Q: What does DFT-r2SCAN give for the (0001) facet of Li2Ni2Ga3 in R-3m (no spin)?
A: The WF is 2.11 eV.